First-principles data

Ru₂CoYC (space group P4/mmm, tetragonal)
functional: DFT-r2SCAN
Im ε_inter at ħω = 3 eV: 18
Im ε_inter at ħω = 5 eV: 12

Ru₃Nb (space group P6₃/mmc, hexagonal)
functional: DFT-r2SCAN
stiffness coefficient c11: 384 GPa
stiffness coefficient c12: 253 GPa
stiffness coefficient c13: 207 GPa
stiffness coefficient c33: 482 GPa
stiffness coefficient c44: 111 GPa

AuPtAgO₄ (space group Imma, orthorhombic)
functional: DFT-r2SCAN
stiffness coefficient c44: 35.0 GPa
stiffness coefficient c55: 4.7 GPa
stiffness coefficient c66: 8.0 GPa

InNiDy (space group P6̄2m, hexagonal)
functional: DFT-r2SCAN
mean Dy Bader volume: 17.1 Å3
mean Ni Bader volume: 19.3 Å3
mean In Bader volume: 22.9 Å3

Sc₂S₂IBr (space group Pmm2, orthorhombic)
functional: r²SCAN+rVV10
electron effective mass m*: 2.20 m₀

Tm₄Na₅Si₄O₁₆F (space group I4̄, tetragonal)
functional: DFT-r2SCAN
stiffness coefficient c11: 200 GPa
stiffness coefficient c12: 90.4 GPa
stiffness coefficient c13: 76.4 GPa
stiffness coefficient c33: 239 GPa
stiffness coefficient c44: 57.9 GPa
stiffness coefficient c66: 54.7 GPa

ScAg4 (space group I4/mmm)
functional: DFT-r2SCAN
electric field gradient (EFG) Vzz at scandium nuclei: -0.06 ×10²¹ V/m²
electric field gradient asymmetry η at the scandium nucleus: 0.01
magnitude of CQ(Sc): 0.305 MHz
highest zero-field quadrupole resonance frequency of the Sc nuclei: 0.065 MHz

URhGa5 (space group P4/mmm)
functional: DFT-r2SCAN
average partial charge on uranium by Bader partitioning: 1.23 e
average partial charge on rhodium by Bader partitioning: -1.06 e
average partial charge on gallium by Bader partitioning: -0.03 e

SnY₂ (space group Pnma, orthorhombic)
functional: DFT-r2SCAN
Im ε_inter at ħω = 0.5 eV: 34
Im ε_inter at ħω = 0.75 eV: 36
Im ε_inter at ħω = 1 eV: 29
Im ε_inter at ħω = 1.25 eV: 22
Im ε_inter at ħω = 1.5 eV: 20
Im ε_inter at ħω = 2 eV: 19

C₉H₇ClF₃NO₄S (space group P1̄, triclinic)
functional: r²SCAN+rVV10 shifted to the HSE06 gap
index of refraction at 51° to the a-axis for a wavelength of 589 nm: 1.51
principal refractive index at 589 nm (40° from b): 1.82
refractive index at 589 nm at 36° to the c axis: 1.91

C₂₂H₂₄CuN₁₄O₆ (space group P1̄, triclinic)
functional: r²SCAN+rVV10
electron effective mass along [101]: 27 m₀

Zn₁₀Cu₂Mg (space group Fmmm, orthorhombic)
functional: DFT-r2SCAN
occupation n_3d per Cu atom: 9.8
Cu 3d-band center vs. EF (occupied states): -3.70 eV
occupation n_3d per Zn atom: 10
Zn 3d-band center vs. EF (occupied states): -7.97 eV

AgPd₂Ba₂ (space group C2/c, monoclinic)
functional: DFT-r2SCAN
NN Pd–Ag separation: 2.83 Å
NN Ba–Pd separation: 3.18 Å

La6AsP2Te3 (space group C2/m)
functional: r²SCAN+rVV10
NN La–P separation: 2.97 Å
NN La–As separation: 3.04 Å
NN La–Te separation: 3.25 Å

Zn₈Cu₃Ba₃ (space group Immm, orthorhombic)
functional: DFT-r2SCAN
width of the hyperbolic region: 0.00 eV
average imaginary part of the interband relative permittivity (800–2500 nm): 30

Ag₂SeF₆ (space group P4₂/mnm, tetragonal)
functional: DFT-r2SCAN
volume: 16.0 Å³ per atom